Calculated properties

## B<sub>5</sub>N<sub>3</sub>Sb<sub>2</sub> (Imm2, no. 44)
r2SCAN results
formation energy: -0.01 eV per atom